{"formula": "monoclinic Be2CdSeS2", "sg": "Cc, monoclinic", "xc": "MS2", "remark": "doubtful: it includes the strain energy of another functional's geometry", "ΔE_mix vs. Cc CdBe2S3 and Cc CdBe2Se3 [meV/atom]": 17.18}